rev-vdW-DF2//r²SCAN+rVV10 predicts that the reaction Hf(THF)* + THF(g) → Hf(THF)2* at a top Hf atom (originally bonded to 6 F; already out on the surface, 6.3 Å from its lattice site) on fluorinated monoclinic HfO2(-111), with 18.3 F per nm² (in a rebuilt form of the surface, 1.31 nm² cell) (remark: not checked against measurements; a state may be metastable; the surface has many rebuilt forms, and lower ones may exist; the surface is metastable, as it has a lower form) has a reaction energy of the ligand's uptake of -1.48 eV.